Calculated properties

clean CoSi2(111) with the surface stacking sequence Si/Co/Si, surface Co atom (bonded to 7 Si, and to Sn of the adsorbate; 0.4 Å below the adsorbate-free surface's top heavy atom) beside reacted Sn(NMe2)4 (split into C6H18N3Sn (on Co and Si) and C2H6N (on Si)), coverage = 0.91/nm2
functional: RPBE ΔSCF on r²SCAN+rVV10 geometries
remark: its lab check passed, but had no case like this; its calibration, in a metal, may not carry over; other products may be lower
core-level Co 2p3/2 binding energy (from the Fermi level, calibrated to one measured line): 778.39 eV

Co(0001) (clean surface), surface Co atom (bonded to 9 Co, and to Cl of the adsorbate; 0.1 Å above the adsorbate-free surface's top heavy atom; one of 4 alike) beside intact adsorbed HfCl4, coverage = 1.19/nm2
functional: RPBE ΔSCF on r²SCAN+rVV10 geometries
remark: its lab check passed, but had no case like this; its calibration, in a metal, may not carry over; about the mean of a spin-split line
core-level Co 2p3/2 binding energy (from the Fermi level, calibrated to one measured line): 778.08 eV